Calculated properties

At the r2SCAN level, Ag3 Au1 Sn4 (Cmce) shows a computed E_gap of 0.00 eV.
At the HSE06 level, a neutral Ga antisite on the Sb site (Ga_Sb) (site 2 of 7) in Al1 Ga6 Sb7 (P1) (28-atom supercell) shows a computed largest spacing between adjacent energy levels near the Fermi level of 0.644 eV and a computed energy of the lowest unoccupied state relative to the highest occupied state of 0.000 eV.